DFT results

We ran RPBE ΔSCF on r2SCAN+rVV10 geometries on a C atom (in C8H24N4Ta; bonded to 3 H and N; one of 8 alike) of reacted Ta(NMe2)5 (split into C8H24N4Ta (on Mo) and C2H6N (on Mo)) on clean Mo(110) (0.89 nm⁻² coverage) (remark: not checked against measurements; other products may be lower; the hole is probably overscreened in this small cell; a charge-transfer final state, so the main line may lie higher) and found that its C 1s XPS chemical shift vs. C bonded to 3 H and N in gas-phase Ta[N(CH3)2]5 (adsorbate-free surface work function added) is -0.11 eV. When the reaction Ru(cymene)(chd)* + O* → Ru(cyclo[CH2CHCHCHCHCH])(cymene)* + OH* on Ru(0001) (chd: 1,3-cyclohexadiene, cymene: p-cymene) is calculated with harmonic transition-state theory on r2SCAN+rVV10//rev-vdW-DF2 (remark: the same calculation in rev-vdW-DF2 missed its lab check on barriers; an adsorbate's ring lies on the surface, and has nearly left its metal), the log₁₀(k_−1/s⁻¹), reverse step, per site with θ = 1 for each reacting adsorbate, T = 300 °C is -23.8. When a V_O–N pair near the amorphous Al₂O₃/β-Ga₂O₃(-201) heterointerface (in the amorphous Al₂O₃, 1.1 Å away from interface 1) is calculated with HSE06 (remark: one site in one model; a lower structure may be missing; not checked against measurements), the energy gain on capture of a free N atom (positive if bound) without change of the charge state +2 is 3.31 eV, the binding energy (positive if bound) relative to a free N atom (Fermi level at the VBM of β-Ga2O3) is 3.98 eV and the binding energy (positive if bound) relative to a free N atom (Fermi level at mid-gap of β-Ga2O3) is 3.59 eV. We ran RPBE on r2SCAN geometries on vacancy-assisted indium migration in cubic hafnium(III) nitride (HfN) (space group Fm-3m) (at a N lattice site with a paired N vacancy, rich limits bounded by the pure elements or by spontaneously forming vacancies, no competing compounds included) (remark: the same calculation in r2SCAN missed its lab check; diffusion in real samples may be far faster) and found that its diffusion activation energy at the equilibrium vacancy concentration under Hf-rich conditions is 2.54 eV and its diffusion activation energy at the equilibrium vacancy concentration under N-rich conditions is 3.31 eV. When a manganese atom occupying a silicon lattice site in 3C-carborundum (3C polytype, charge +1, spin 1, about Td symmetry, nucleus: C with 4 Si at 1.88 to 1.89 Å, 4.75 Å from the atom with the most spin, mean of 12 alike) is calculated with r2SCAN on HSE06 geometries (remark: may be spin-contaminated), the net spin within the atom's Voronoi cell is -0.007 electrons. When gaseous FeC15H38N4Si2, the monomer of Fe2(C9H20N3)2(hmds)2 (C9H20N3 has SMILES CCN(CC)C(=[N-])N(CC)CC) (from the P-1 crystal, 2 f.u. per primitive cell) is calculated with rev-vdW-DF2 (remark: the crystal's bond lengths may be wrong, to judge by measurements), the μ is 4.06 D. We ran HISS on an iridium atom occupying a gallium lattice site in zinc blende gallium monophosphide (space group F-43m) (spin state with total moment 1 μB for defect charge +1 and 0 μB for defect charge 0) (remark: the spin is unsure; a lower electronic state was found; such values missed their lab check) and found that its classical (Franck-Condon) emission energy for radiative electron capture at charge +1 is 1.53 eV, its vertical optical transition energy for electron ionization at q = 0 is 2.07 eV, its vertical transition energy for radiative hole capture, initial charge state 0 is 0.47 eV and its vertical photoionization energy for hole emission from charge state +1 is 1.02 eV. We ran ωB97M-V/SMD//B3LYP-D4 on splitting of Si(OH)₃–CH₃ (a cluster mimicking low-k organosilica) at the Si–C bond by F⁻ in water (dissociative alternative pathway (not the lowest found), 4 added explicit waters, etchant concentration 1 M) (remark: this method missed its lab check; rough, as a constrained structure stands in for a saddle) and found that its activation free energy at 25 °C (largest rise from the reactants or any earlier minimum) is 196.9 kJ mol⁻¹. When Ni(tmeda)Cl₂(ads) + Al(CH₃)₂Cl(ads) → Ni(tmeda)Cl(ads) + Al(CH₃)₂Cl₂(ads) on NiAl(100) with Al termination (tmeda: tetramethylethylenediamine) is calculated with harmonic transition-state theory on optB88-vdW//rev-vdW-DF2 (remark: the same calculation in rev-vdW-DF2 missed its lab check on barriers; the barrier may be far too high, as the path may not begin at the reactant's lowest pose), the 200 °C forward rate constant per site at unit coverages, log10(k/s⁻¹) is -1.1, the 300 °C forward rate constant per site at unit coverages, log10(k/s⁻¹) is 1.5, the 400 °C forward rate constant per site at unit coverages, log10(k/s⁻¹) is 3.3 and the log₁₀(k_−1/s⁻¹), reverse step, per site with θ = 1 for each reacting adsorbate, T = 300 °C is 2.2. We ran r2SCAN on O vacancy with added S near the amorphous HfO₂/amorphous SiO₂ interface (in the amorphous HfO₂, 0.3 Å away from interface 1) (remark: one site in one model; a metastable level in HSE06; includes a wider rearrangement of the stack; the same calculation in HSE06 missed its lab check) and found that its E(+2/+1) − E_V, with E_V of amorphous HfO₂ is 1.40 eV. When Ge on Ta's site in Ta2C (space group P-3m1) is calculated with optB86b-vdW on r2SCAN geometries (remark: not checked against measurements), the solution energy of Ge relative to bulk Ge and bulk Ta is 3.22 eV. We ran TASK on substitutional Si on the C site near the SiO₂/4H-SiC(1-100) interface (0.7 Å inside the 4H-SiC as measured from interface 1, site with 4 bonds to Si) (remark: one site in one model; includes a wider rearrangement of the stack; the same calculation in HSE06 missed its lab check) and found that its Fermi level above the 4H-SiC VBM at which charge states +2 and +1 have equal formation energy is 0.31 eV. We ran r2SCAN molecular dynamics on the recoil ejection of F from the surface of (111) surface of aluminum, initially bare, with 29.0 fluorine atoms added per square nanometer (outermost F atom with 2 F-Al bonds to the surface, recoil along the outward surface normal, 0.83 nm² cell, 0 K) (remark: this method missed its lab check on differences between elements' cohesive energies; the fragment may still share charge with the slab where its flight was stopped) and found that its threshold energy for recoil ejection is 10.3 eV and its ratio of the recoil energy threshold to the removal energy with atoms held fixed is 1.30. We ran r2SCAN on an iron interstitial defect in hexagonal tantalum(III) nitride (TaN) (space group P-6m2) and found that its net Bader charge of iron is -0.39 e, its atomic magnetic moment of iron is 0 μB, its relaxation volume ΔV_rel is 14.0 Å^3, its nearest Fe–N separation is 1.86 Å and its nearest Fe–Ta separation is 2.25 Å. We ran r2SCAN-D4//ωB97X-D3(BJ) on gaseous VCl3(NEt2)⁻ (triplet, anion of: trichloro(diethylamido)vanadium) (remark: the singlet is spin-contaminated, so the true gap is probably about twice this) and found that its ΔE_elec(singlet − triplet) is 0.61 eV. We ran RPBE//rev-vdW-DF2 on AlH2Cp adsorbed on Al/Ru-terminated RuAl(110) (remark: the same calculation in rev-vdW-DF2 missed its lab check; an adsorbate's ring lies on the surface, and has nearly left its metal) and found that its formation energy (against AlH2Cp(g)) is -2.73 eV and its formation energy, ΔE_form, using solid Al, CH₄ gas and H₂ gas as references is 4.43 eV.